Calculated properties

According to DFT-r2SCAN, S substituting for Al at the Σ5 (310)[001] symmetric tilt grain boundary in θ-CuAl2 (1.1 solute atoms per nm²) (remark: may include another fault beside the boundary) has a nearest-neighbour S–Al spacing (minimum) of 2.37 Å, a q_Bader(S solute) of -1.78 e and an extra boundary-normal displacement of the grains compared with the clean boundary (positive = expansion) of 0.00 Å.